First-principles data

Task: estimate the PBEsol on HSE06 geometries result for Cl on O's site next to Hf on Al's site in alpha-Al2O3 [R-3c] (charge +1, spin 1/2, about C1 symmetry, nucleus: O with 3 Al at 1.81 to 1.96 Å and 1 Hf at 2.01 Å, 2.01 Å from the atom with the most spin).
Answer: ¹⁷O Fermi contact term 2.76 MHz, A_dip(¹⁷O) (A∥ = A_iso + 2A_dip) -6.37 MHz, ¹⁷O NQCC 2.01 MHz and atomic spin population (Voronoi partitioning) 0.066 electrons

Task: estimate the G0W0@ωB97X-D3(BJ)//ωB97X-D3(BJ) result for gaseous HfCl3(NCO) (name: trichloro(isocyanato)hafnium) (remark: not checked against measurements).
Answer: negative of the energy of occupied level 1 relative to vacuum, counted from the highest, degenerate levels grouped 11.7 eV, negative of the energy of occupied level 2 relative to vacuum, counted from the highest, degenerate levels grouped 12.1 eV, negative of the energy of occupied level 3 relative to vacuum, counted from the highest, degenerate levels grouped 12.6 eV, negative of the energy of occupied level 4 relative to vacuum, counted from the highest, degenerate levels grouped 12.8 eV, negative of the energy of occupied level 5 relative to vacuum, counted from the highest, degenerate levels grouped 13.1 eV and negative of the energy of occupied level 6 relative to vacuum, counted from the highest, degenerate levels grouped 13.5 eV